Computed values

compound & space group & functional & result \\
\hline
Cs2KIrI6 & Fm-3m & r²SCAN+rVV10 & Cs 5p orbital occupancy per atom 6.0; VBM-referenced center of mass of the occupied Cs 5p partial DOS -7.67 eV; K 3p orbital occupancy per atom 6.0; VBM-referenced center of mass of the occupied K 3p partial DOS -13.65 eV; Ir 5d orbital occupancy per atom 8.0; VBM-referenced center of mass of the occupied Ir 5d partial DOS -1.99 eV \\
Au8Zn & I4/mmm & r2SCAN & mean imaginary part of the interband dielectric function from 800 to 2500 nm 16 \\
Y3Sc2Sn3 & P63/mcm & r2SCAN & elastic modulus c11 155 GPa; elastic modulus c12 50.4 GPa; elastic modulus c13 23.9 GPa; elastic modulus c33 135 GPa; elastic modulus c44 45.9 GPa \\
Sr2ZnSb2 & Ibam & r²SCAN+rVV10 & hole effective mass along [010] 0.36 mₑ; hole effective mass along a 0.52 mₑ; effective mass of holes in the c direction 0.60 mₑ \\
Sr2Al2GeO7 & P21 & r2SCAN & energy separation ΔE to the next valence band 0.00 eV \\
LaTi4(PO4)6 & P1 & r²SCAN+U & nearest-neighbour bond length d(P–O) 1.49 Å; nearest-neighbour bond length d(Ti–O) 1.87 Å; nearest-neighbour bond length d(La–O) 2.44 Å \\
CuIn2Se4 & C2/m & r²SCAN+rVV10 & ε2^inter(0.5 eV) 6.0; ε2^inter(0.75 eV) 6.8; ε2^inter(1 eV) 8.8; ε2^inter(1.25 eV) 6.2; ε2^inter(1.5 eV) 5.8; ε2^inter(2 eV) 4.0 \\
BaY4Al5 & P4/mmm & r2SCAN & width of the hyperbolic frequency range 0.00 eV; mean imaginary part of the interband dielectric function from 800 to 2500 nm 26 \\